Simulation summary

[DFT (r2SCAN)] intermetallic Ti₄TaAl₅ (space group P4/mmm), +0.8% (001) biaxial strain: volume per atom = 16 Å3/atom
[hybrid DFT (HSE06)] Ti₄Bi₂NaCsO₁₂ (space group Amm2), -0.5% (001) biaxial strain: volume per atom = 14 Å3/atom